r²SCAN+rVV10 predicts that CsAgScCl6 (space group C2) has a magnetic moment on the silver atom of 0.39 Bohr magnetons.
r²SCAN+U predicts that Mn3TiO8 (space group P63mc, No. 186) has a mean Bader atomic volume of manganese of 6.7 Å^3, a mean Bader atomic volume of titanium of 7.0 Å^3 and a mean Bader atomic volume of oxygen of 12.3 Å^3.
DFT (r2SCAN) predicts that Y3Ir2Si4 (space group C2/m) has a DOS at EF of 0.40 per eV per atom.
DFT (r2SCAN) predicts that Cs2BaP2O6 (space group R-3m, No. 166) has a stiffness coefficient c11 of 99.3 GPa, a stiffness coefficient c12 of 38.9 GPa, a stiffness coefficient c13 of 43.2 GPa, a stiffness coefficient c33 of 68.2 GPa, a stiffness coefficient c44 of 18.7 GPa and a stiffness coefficient c14 of -10.8 GPa.